* 1T-HfS2 (space group P-3m1), Cd on Hf's site, with the pure elements as reservoirs: HSE06 (remark: a hybrid suits this metal reservoir poorly; not checked against measurements) formation energy with the Fermi level at midgap 5.64 eV, lowest-formation-energy charge state at midgap -2 e, defect formation energy at the valence band maximum (q = 0) 6.54 eV, defect formation energy at the valence band maximum (q = -2) 7.51 eV
* cubic MgZn3Se4 (space group P-43m), boron dopant on a zinc site, ordered compound, μi set to the pure elements: r2SCAN with HSE06 band edges (remark: not checked against measurements) formation energy with the Fermi level at midgap 2.60 eV, lowest-formation-energy charge state at midgap 1 e
* tetragonal magnesium difluoride, tungsten at an interstitial site, atoms exchanged with reservoirs of the pure elements: rev-vdW-DF2 with HSE06 band edges (remark: a lower state may be missing; an unsure finite-size correction; not checked against measurements) formation energy with the Fermi level at midgap 7.69 eV, lowest-formation-energy charge state at midgap 3 e
* cubic lanthanum sesquioxide (space group Ia-3), zirconium dopant on a lanthanum site, at the 8a Wyckoff position, CN = 6 (O), d_avg = 2.45 Å, Δμi = 0 for all exchanged species, referenced to the pure elements: HSE06 (remark: a lower state may be missing; a hybrid suits this metal reservoir poorly; not checked against measurements) formation energy with the Fermi level at midgap -0.63 eV, lowest-formation-energy charge state at midgap 1 e, defect formation energy at the valence band maximum (q = +1) -3.10 eV
* α-diarsenic tritelluride, platinum at an interstitial site, atoms exchanged with reservoirs of the pure elements: HSE06 (remark: a lower state may be missing; a hybrid suits this metal reservoir poorly; not checked against measurements) formation energy with the Fermi level at midgap 0.02 eV, lowest-formation-energy charge state at midgap 0.00 e, defect formation energy at the valence band maximum (q = +3) -0.66 eV, defect formation energy at the valence band maximum (q = 0) 0.02 eV
* monoclinic BiSbTe3 (space group P2/m), lanthanum dopant on an antimony site, ordered compound, μi set to the pure elements: rev-vdW-DF2 with HSE06 band edges (remark: an unsure finite-size correction; not checked against measurements) formation energy with the Fermi level at midgap -3.13 eV, lowest-formation-energy charge state at midgap 0.00 e
* luzonite Ga3AlAs4, calcium dopant on an aluminum site, ordered compound, μi set to the pure elements: rev-vdW-DF2 with HSE06 band edges (remark: not checked against measurements) formation energy with the Fermi level at midgap 0.81 eV, lowest-formation-energy charge state at midgap -1 e
* tetragonal MgZnSe2 (space group P-4m2), germanium dopant on a selenium site, ordered compound, μi set to the pure elements: r2SCAN+rVV10 with HSE06 band edges (remark: not checked against measurements) formation energy with the Fermi level at midgap 4.28 eV, lowest-formation-energy charge state at midgap 0.00 e
* wurtzite cadmium monosulfide (space group P63mc), beryllium dopant on a cadmium site, atoms exchanged with reservoirs of the pure elements: HSE06 (remark: not checked against measurements) formation energy with the Fermi level at midgap -0.41 eV, lowest-formation-energy charge state at midgap 0.00 e, defect formation energy at the valence band maximum (q = 0) -0.41 eV
* body-centered tetragonal niobium(IV) oxide (space group I41/a), fluorine dopant on an oxygen site, 16f Wyckoff site, 3 Nb neighbours at a mean 2.08 Å, elemental reservoirs: HSE06 (remark: a lower state may be missing; not checked against measurements) formation energy with the Fermi level at midgap -0.20 eV, lowest-formation-energy charge state at midgap 1 e, defect formation energy at the valence band maximum (q = +1) -0.95 eV, defect formation energy at the valence band maximum (q = 0) 0.21 eV
* cubic Al4Sb3As (space group P-43m), platinum dopant on an aluminum site, ordered compound, μi set to the pure elements: r2SCAN+rVV10 with HSE06 band edges (remark: not checked against measurements) formation energy with the Fermi level at midgap 1.69 eV, lowest-formation-energy charge state at midgap 0.00 e
* cubic red copper oxide (space group Pn-3m), vanadium dopant on a copper site, atoms exchanged with reservoirs of the pure elements: r2SCAN with HSE06 band edges (remark: not checked against measurements) formation energy with the Fermi level at midgap -0.41 eV, lowest-formation-energy charge state at midgap 1 e
* Aurivillius-phase strontium bismuth tantalum oxide (space group Cmc21), erbium dopant on a strontium site, atoms exchanged with reservoirs of the pure elements: r2SCAN with HSE06 band edges (remark: the guest's 4f shell is frozen; not checked against measurements) formation energy with the Fermi level at midgap -1.96 eV, lowest-formation-energy charge state at midgap 1 e
* zinc-blende ZnS, fluorine at an interstitial site, atoms exchanged with reservoirs of the pure elements: HSE06 (remark: a lower state may be missing; not checked against measurements) formation energy with the Fermi level at midgap -1.58 eV, lowest-formation-energy charge state at midgap -1 e, defect formation energy at the valence band maximum (q = +1) -1.11 eV, defect formation energy at the valence band maximum (q = -1) 0.11 eV
* triclinic Ge4SeS3 (space group P-1), lithium dopant on a germanium site, ordered alloy, site 2i, nearest neighbors S ×3, mean distance 2.44 Å, μ set to pure-element values: HSE06 (remark: not checked against measurements) formation energy with the Fermi level at midgap -1.98 eV, lowest-formation-energy charge state at midgap -1 e, defect formation energy at the valence band maximum (q = -1) -1.16 eV
* cubic GaAl3P4 (space group P-43m), ruthenium dopant on a gallium site, ordered compound, μi set to the pure elements: r2SCAN with HSE06 band edges (remark: not checked against measurements) formation energy with the Fermi level at midgap 2.31 eV, lowest-formation-energy charge state at midgap 0.00 e
* cubic BAs (space group F-43m), Pt on B's site, with the pure elements as reservoirs: r2SCAN with HSE06 band edges (remark: not checked against measurements) formation energy with the Fermi level at midgap 2.82 eV, lowest-formation-energy charge state at midgap 0.00 e
* zinc-blende aluminum monophosphide (space group F-43m), palladium dopant on an aluminum site, atoms exchanged with reservoirs of the pure elements: r2SCAN with HSE06 band edges (remark: not checked against measurements) formation energy with the Fermi level at midgap 2.94 eV, lowest-formation-energy charge state at midgap 0.00 e
* corundum-type gallium sesquioxide, iridium dopant on a gallium site, atoms exchanged with reservoirs of the pure elements: r2SCAN with HSE06 band edges (remark: not checked against measurements) formation energy with the Fermi level at midgap 3.89 eV, lowest-formation-energy charge state at midgap 1 e
* 2H-molybdenum(IV) selenide, beryllium dopant on a molybdenum site, atoms exchanged with reservoirs of the pure elements: rev-vdW-DF2 with HSE06 band edges (remark: not checked against measurements) formation energy with the Fermi level at midgap 3.84 eV, lowest-formation-energy charge state at midgap -1 e
* hafnium zirconate (space group P21), palladium dopant on a hafnium site, ordered compound, μi set to the pure elements: r2SCAN with HSE06 band edges (remark: not checked against measurements) formation energy with the Fermi level at midgap 10.36 eV, lowest-formation-energy charge state at midgap -1 e
* cubic Ga7AlAs8 (space group F-43m), zinc dopant on a gallium site, ordered alloy, 24g site with 4-fold As coordination, mean distance 2.46 Å, atoms exchanged with the pure elemental phases: rev-vdW-DF2 with HSE06 band edges (remark: not checked against measurements) formation energy with the Fermi level at midgap 0.28 eV, lowest-formation-energy charge state at midgap -1 e
* orthorhombic MgZnO2 (space group Pmc21), iridium dopant on a zinc site, ordered compound, μi set to the pure elements: rev-vdW-DF2 with HSE06 band edges (remark: not checked against measurements) formation energy with the Fermi level at midgap 4.94 eV, lowest-formation-energy charge state at midgap 1 e
* orthorhombic lead(II) zirconate (space group Pbam), fluorine dopant on an oxygen site, Wyckoff 4g, CN = 2 (Zr) + 1 (Pb), ⟨d⟩ = 2.21 Å, μ = μ(pure element) for each species: rev-vdW-DF2 with HSE06 band edges (remark: not checked against measurements) formation energy with the Fermi level at midgap -1.05 eV, lowest-formation-energy charge state at midgap 1 e
* Dy2O3 (space group Ia-3), Au on Dy's site, on the 24d site with 6 O neighbours at a mean 2.28 Å, with the pure elements as reservoirs: r2SCAN with HSE06 band edges (remark: the guest's 4f shell is frozen; not checked against measurements) formation energy with the Fermi level at midgap 10.18 eV, lowest-formation-energy charge state at midgap 0.00 e
* cubic InAl3As4 (space group P-43m), nitrogen dopant on an arsenic site, ordered compound, μi set to the pure elements: rev-vdW-DF2 with HSE06 band edges (remark: not checked against measurements) formation energy with the Fermi level at midgap 0.00 eV, lowest-formation-energy charge state at midgap 0.00 e
* rock-salt lead monoselenide, aluminum at an interstitial site, atoms exchanged with reservoirs of the pure elements: HSE06 (remark: a lower state may be missing; not checked against measurements) formation energy with the Fermi level at midgap 0.04 eV, lowest-formation-energy charge state at midgap 3 e, defect formation energy at the valence band maximum (q = +3) -1.04 eV
* YAG (yttrium aluminium garnet) (space group Ia-3d), rhenium dopant on an yttrium site, atoms exchanged with reservoirs of the pure elements: HSE06 (remark: a hybrid suits this metal reservoir poorly; not checked against measurements) formation energy with the Fermi level at midgap 8.98 eV, lowest-formation-energy charge state at midgap 1 e, defect formation energy at the valence band maximum (q = +3) 1.98 eV, defect formation energy at the valence band maximum (q = +2) 3.27 eV, defect formation energy at the valence band maximum (q = +1) 5.84 eV, defect formation energy at the valence band maximum (q = 0) 9.79 eV
* Mg3CdTe4 (space group P-43m), Re on Mg's site, an ordered alloy, with the pure elements as reservoirs: HSE06 (remark: a hybrid suits this metal reservoir poorly; not checked against measurements) formation energy with the Fermi level at midgap 5.07 eV, lowest-formation-energy charge state at midgap 0.00 e, defect formation energy at the valence band maximum (q = +2) 3.63 eV, defect formation energy at the valence band maximum (q = +1) 4.04 eV, defect formation energy at the valence band maximum (q = 0) 5.07 eV
* zircon (ZrSiO4), tungsten dopant on a zirconium site, atoms exchanged with reservoirs of the pure elements: r2SCAN with HSE06 band edges (remark: not checked against measurements) formation energy with the Fermi level at midgap 6.51 eV, lowest-formation-energy charge state at midgap 1 e
* YAl3N4 (space group Cm), Ag on Y's site, an ordered alloy, with the pure elements as reservoirs: rev-vdW-DF2 with HSE06 band edges (remark: not checked against measurements) formation energy with the Fermi level at midgap 5.62 eV, lowest-formation-energy charge state at midgap -1 e
* cubic Ga3AlP4 (space group P-43m), copper dopant on an aluminum site, ordered compound, μi set to the pure elements: rev-vdW-DF2 with HSE06 band edges (remark: not checked against measurements) formation energy with the Fermi level at midgap 1.91 eV, lowest-formation-energy charge state at midgap -2 e